First-principles data

Within PET-OMAD-S (machine-learned potential), SrMg₂AuGa [I4mm, No. 107] is found to have a V/N of 23.4 Å³ per atom.